Computed values

formula & symmetry & theory & density of states within about 0.4 eV of the Fermi level [states/eV per atom] \\
\hline
Sc3AlO & Pmmm & WC & 0.610 \\